Simulation summary

## monoclinic Y₄Bi₂PTe (space group P2/m)
r2SCAN+rVV10 results
shear modulus: 43.5 GPa
Young's modulus: 108 GPa
Poisson ratio: 0.24
density: 6.83 g/cm³
hydrostatic bulk modulus: 69.4 GPa
universal anisotropy index: 0.96

## Tl3InCr2Cl9 (space group P-3m1)
r2SCAN+U+rVV10 results
sizes of spin moments (with spin-orbit coupling, Cr): 3.60 μB